Simulation summary

| formula | space group | case | theory | remark | result |
|---|---|---|---|---|---|
| C5Si | P3m1 | under biaxial strain of +0.75% in the (0001) plane | GGA-PBEsol | - | εzz (z normal to the (0001) plane) -0.150 % |
| ordered Mg0.5Zn0.5O | Pmn21 | - | HSE06 | doubtful: it includes the strain energy of another functional's geometry | ΔE relative to the Pmc21 configuration 1.853 meV atom⁻¹ |
| B2 W0.5Mo0.5 | - | uniaxially strained by -3% along [111] | r²SCAN | - | electronic DOS in a window of about ±0.2 eV centered on the Fermi energy 0.477 states/eV per atom; strain energy 17.39 meV atom⁻¹; tension-positive uniaxial stress -12.14 GPa |
| Ca2ZrTiO6 | Fm-3m | - | GGA-PBEsol | - | V/N 12 Å3/atom |
| LaYNb2O8 | C2 | under biaxial strain of +4.5% in the (010) plane | WC | - | electron effective mass m* 1.24 m_e |
| HfSSe | P63mc | - | r²SCAN | doubtful: it includes the strain energy of another functional's geometry | E_form -1.5 eV/atom |
| Sm2VFeO6 | P21/c | - | PBE+U | - | E_form -3.0 eV/atom |
| Zr3Si3N8 | Pm | cell parameters taken from Ge3Si3N8 | WC | doubtful | directionally averaged hole effective mass (harmonic mean) 0.759 m_e |